LAK run on Rh-Ir-Al compound Rh₃IrAl₄ (space group P4/mmm), at 5 GPa finished: average volume per atom = 13.3 Å^3/atom
rev-vdW-DF2 run on SrGe₂P₂ (space group R-3m) finished: average volume per atom = 22.3 Å^3/atom
DFT-HSE06 run on KTlInF7 (space group Imma), Imm2 order with 0% unlike pairs finished: average volume per atom = 16.0 Å^3/atom
DFT-HSE06 run on FeSb₂O₆ (space group P-31m), P-31m order with 33% unlike pairs finished: computed energy gap = 0.00 eV
PBEsol+DMFT run on V-Fe-Ni compound VFe₂Ni₃ (space group P4/mmm), +0.8% biaxial strain in the (001) plane finished: largest long-lived d-shell local moment in the paramagnetic state = 2.146 μ_B, instantaneous d-shell moment (maximum over sites) = 2.540 μ_B
DFT-r2SCAN run on Rb₃Cs₃Cd₆AsP₅ (space group P31m), -2.25% uniaxial strain along [1-100] finished: energy difference ΔE with respect to the unstrained lattice = 3.997 meV per atom, uniaxial normal stress (compression negative) = -1.715 GPa
PET-OMat-S+D3(BJ) (machine-learned potential) run on CH₄N₂O (space group Pnma) (remark: doubtful: it relaxed to a cell whose proportions differ from the given one's by over 8%) finished: average volume per atom = 8.4 Å^3/atom
SCAN+rVV10 run on Co-Pt-Pd-Ni compound Co₂Pt₂PdNi (space group P4mm) finished: average volume per atom = 12.8 Å^3/atom
SevenNet-0 (machine-learned potential) run on sodium indium iodide NaIn₂I₃ (space group Immm) finished: average volume per atom = 40.7 Å^3/atom
optB88-vdW run on Ca2PtAu (space group Amm2), +2.4% uniaxial strain along [100] finished: near-Fermi-level density of states (DOS, window half-width ≈ 0.2 eV) = 0.363 states/eV per atom, average vF = 6.680 10⁵ m/s, uniaxial normal stress (compression negative) = 1.355 GPa
DFT-r2SCAN run on Cd-Sc-Pd-Ni compound CdScPdNi (space group P4/nmm) finished: average volume per atom = 16.4 Å^3/atom
DFT-r2SCAN run on yttrium nickel aluminum silicide Y₂Ni₄AlSi₃ (space group P-4m2) finished: formation enthalpy = -0.85 eV per atom
DFT-PBEsol run on magnesium beryllium zinc sulfide MgBeZn₄S₆ (space group Cm) finished: computed energy gap = 2.65 eV
DFT-r2SCAN run on ZnSc₂GeN₄ (space group I-42m) finished: reciprocal of the direction-averaged inverse hole effective mass = 2.775 m0
EAM (force field) run on Co-Al-Ni compound Co₄Al₃Ni (space group Immm) finished: average volume per atom = 12.6 Å^3/atom
DFT-r2SCAN run on Zn₄STe₃ (space group R3m) finished: computed minimum direct energy gap = 0.920 eV